Computed values

1. orthorhombic Ba2Cu3O5(100) slab [Cmmm, no. 65], film thickness 5.9 Å: HSE DOS near E_F (about ±0.2 eV) 0.215 states/eV per atom
2. lautite (CuAsS) [Pnma, no. 62]: r²SCAN DOS near E_F (about ±0.4 eV) 0.073 states/eV per atom